{"compound": "gaseous SnH2F", "system": "name: fluorodihydridotin", "method": "binary-encounter-Bethe (BEB) theory on G0W0 levels//ωB97X-D3(BJ)", "remark": "not checked against measurements", "electron energy at the peak of the ionization cross section [eV]": 73}
{"compound": "MoO₂I₂ adsorbed on the Mo(321) surface precovered with 12.6 × 10^14 NH/cm²", "system": "1.11 nm² surface supercell", "method": "r²SCAN+rVV10//rev-vdW-DF2", "remark": "the same calculation in rev-vdW-DF2 missed its lab check on clean surfaces; it may split as it lands", "adsorption energy (negative if bound) [eV]": -4.65}
{"compound": "bare m-ZrO₂(001) in a rearranged geometry after 1:2 exchange of oxygen for fluorine at 0.9 O sites/nm²", "system": "reaction O(surface) + 2 HF(g) → 2 F(surface) + H2O(g), surface unit cell of 1.07 nm²", "method": "RPBE//r²SCAN+rVV10", "remark": "not checked against measurements; a rebuilt layer, which a real surface needn't reach", "mean reaction energy (from zero up to this coverage) [eV]": -2.46}
{"compound": "low quartz (SiO₂)", "system": "Mg(Si)-Sn(Si) pair, charge -1, spin 1/2, about C1 symmetry, nucleus: Si with 4 O at 1.60 to 1.63 Å, 3.37 Å from the atom with the most spin", "method": "PBEsol on HSE06 geometries", "remark": "HSE06, which gave the structure, may spread the hole too far; the isotropic part lacks core polarization", "isotropic ²⁹Si hyperfine coupling a [MHz]": 14.2, "axial ²⁹Si hyperfine coupling b (A∥ = a + 2b) [MHz]": -1.77}